Computed values

tetragonal AsO2SbY2Zn2 (P4mm), on the lattice of La2Zn2AsSbO2 | DFT (r2SCAN) | nearest-neighbor distance averaged over all atoms 2.472 Å | avg. NN distance at the Y site (4 neighbors) 2.305 Å